amorphous indium gallium zinc oxide with an atomic ratio of In:Ga:Zn = 2:2:1, O atom (bonded to 2 In and 1 Ga; 3.11 Å from the defect) at interstitial H (charge -1; as a hydroxyl; nearest metals In at 2.6 Å, Ga at 2.7 Å, In at 2.8 Å, Ga at 2.8 Å and In at 2.8 Å) by LAK on r²SCAN geometries (remark: such values missed their lab check; a learned potential made the glass; metals trap two of the electrons, and in HSE06 such forms are almost never as stable as charge +1; includes a lasting rearrangement of the glass) => C_Q (e²qQ/h) of ¹⁷O 4.23 MHz
amorphous In-Zn-O with In:Zn = 5:1, O atom (bonded to 3 In and 1 Zn at 1.99 to 2.22 Å), defect-free, quenched sample 5 by HSE06 on r²SCAN geometries (remark: such values missed their lab check; a learned potential made the glass) => C_Q (e²qQ/h) of ¹⁷O -1.24 MHz
amorphous indium gallium zinc oxide with an atomic ratio of In:Ga:Zn = 3:1:1, O atom (bonded to 2 In and 1 Ga; 3.08 Å from the defect) at an O vacancy with one H 2.9 Å away (charge -1; as H on metal; the missing O was bonded to 2 In, 1 Ga and 1 Zn; the metals nearest to the vacant site are Ga at 1.4 Å, In at 2.0 Å, In at 2.2 Å, Zn at 2.4 Å and Ga at 3.2 Å) by HSE06 on r²SCAN geometries (remark: such values missed their lab check; a learned potential made the glass; the structure isn't a minimum in HSE06; it may ionize in a larger cell; metals trap two of the electrons, and in HSE06 such forms are almost never as stable as charge +1) => C_Q (e²qQ/h) of ¹⁷O 5.51 MHz
amorphous Ga2O3, O atom (bonded to 3 Ga; 3.81 Å from the defect) at an O vacancy holding two H (charge +2; as one H on metal and a hydroxyl; the missing O was bonded to 3 Ga; nearest metals Ga at 1.9 Å, Ga at 2.3 Å, Ga at 2.5 Å, Ga at 2.7 Å and Ga at 2.9 Å) by r²SCAN (remark: such values missed their lab check; a learned potential made the glass) => C_Q (e²qQ/h) of ¹⁷O 5.02 MHz, asymmetry parameter η of the electric field gradient tensor 0.26
amorphous In-Ga-O with In:Ga = 3:1, O atom (neighbours In at 2.07 Å (which has 5 O), In at 2.08 Å (5 O), In at 2.11 Å (5 O); 2.34 Å from the defect) at interstitial H (charge -1; as H on metal; nearest metals In at 1.8 Å, In at 2.1 Å, In at 2.3 Å, In at 2.8 Å and In at 3.5 Å) by HSE06 on r²SCAN geometries (remark: such values missed their lab check; a learned potential made the glass; usually not the lowest form at this charge) => C_Q (e²qQ/h) of ¹⁷O 6.39 MHz, asymmetry parameter η of the electric field gradient tensor 0.37
amorphous Ga-Zn-O with Ga:Zn = 1:1, O atom (bonded to 2 Ga and 1 Zn; 2.93 Å from the defect) at interstitial H (charge -1; as H on metal; nearest metals Ga at 1.6 Å, Zn at 1.7 Å, Zn at 2.7 Å, Ga at 2.7 Å and Ga at 3.2 Å) by r²SCAN (remark: such values missed their lab check; a learned potential made the glass; usually not the lowest form at this charge; includes a lasting rearrangement of the glass) => C_Q (e²qQ/h) of ¹⁷O 4.68 MHz, asymmetry parameter η of the electric field gradient tensor 0.65
amorphous indium gallium zinc oxide with an atomic ratio of In:Ga:Zn = 1:2:1, O atom (bonded to 1 In and 2 Ga; 2.46 Å from the defect) at an O vacancy (charge 0; the missing O was bonded to 2 Ga and 1 Zn; nearest metals Zn at 1.6 Å, Ga at 1.7 Å, Ga at 2.3 Å, Ga at 2.8 Å and Zn at 3.7 Å) by LAK on r²SCAN geometries (remark: such values missed their lab check; a learned potential made the glass) => C_Q (e²qQ/h) of ¹⁷O 4.87 MHz
amorphous indium gallium zinc oxide with an atomic ratio of In:Ga:Zn = 3:2:1, O atom (bonded to 1 In and 2 Ga; 2.95 Å from the defect) at interstitial H (charge +1; as a hydroxyl; nearest metals Zn at 2.3 Å, Ga at 2.4 Å, In at 2.6 Å, Ga at 3.0 Å and In at 3.0 Å) by HSE06 on r²SCAN geometries (remark: such values missed their lab check; a learned potential made the glass) => C_Q (e²qQ/h) of ¹⁷O 5.07 MHz